Computed values

Compound & Space group & Case & Theory & Remark & A_iso(⁶⁹Ga) [MHz] & Anisotropic part (A∥ − a_iso)/2 of the ⁶⁹Ga hyperfine interaction [MHz] \\
\hline
wurtzite GaN & P63mc & interstitial Rh, charge +2, spin 1/2, about Cs symmetry, nucleus: Ga with 4 N at 1.92 to 1.96 Å, 3.88 Å from the atom with the most spin & r2SCAN on HSE06 geometries & the isotropic part lacks core polarization; in a test radical the isotropic part was over 25% off the all-electron value & 37.9 & 4.36 \\
β-gallium oxide & C2/m & Mg_Ga–Be_Ga pair, charge -1, spin 1/2, on the Ga site with 4 O at a mean 1.84 Å and the Ga site with 6 O at a mean 2.00 Å, about C1 symmetry, nucleus: Ga with 4 O at 1.83 to 1.86 Å, 3.53 Å from the atom with the most spin & r2SCAN on HSE06 geometries & the isotropic part lacks core polarization; in a test radical the isotropic part was over 25% off the all-electron value & -17.1 & 0.50 \\